DFT results

Li2SrS2 (P-3m1)
functional: PBEsol
ΔHf: -1.68 eV atom⁻¹

Al2AsSb (R3m), uniaxial strain ∥ [0001]: +3%, transverse dimensions constant
functional: TPSSh
computed band-gap energy: 1.05 eV

TiS (P6_3/mmc), shear strain of +4.5% between the [11-20] and [1-100] directions
functional: PBEsol
remark: without LO-TO splitting
highest optical phonon frequency at Γ: 362 cm^-1

Ca6SeS5 (P-62m)
functional: TASK
hole effective mass mh* harmonically averaged over directions: 0.591 m_e

SiSn (Cm), at a pressure of 3 GPa
functional: WC
computed band-gap energy: 0.00 eV

CuCl3 (C2/m), [001] axis strained uniaxially by -3.6%
functional: HSE06+D3(BJ)
maximum site-projected spin moment: 0.774 μB

GeGa2Te4 (R-3m)
functional: LDA
average volume per atom: 25.9 Å3/atom

TiSeTe (C2/m), on the lattice of HfSeTe
functional: N12
computed band-gap energy: 0.00 eV